formula, method, result
"neutral OV center in 3C-SiC with three side C atoms under (−1.2, −1.2, −1.2)% strain", ΔSCF r2SCAN, zero-phonon line energy 1.090 eV
"NV⁻ center in diamond under (−0.5, −0.5, +0.25)% strain", ΔSCF r2SCAN, zero-phonon line energy 1.937 eV
"hBN:C [C_B at (0,-1), (1,-1), (1,1) + C_N at (0,-2), (0,0), (1,0), strain (+2.5%, +2.5%)]", ΔSCF with r2SCAN (spin-purified singlet), zero-phonon line energy 1.691 eV
"OV⁰ defect in cubic SiC with one carbon atom in a back position at a strain of (+2, +2, −2)%", "VASP (PBE, k-mesh)", zero-phonon line energy 0.8204 eV; HR factor S 1.48; radiative lifetime 149 ns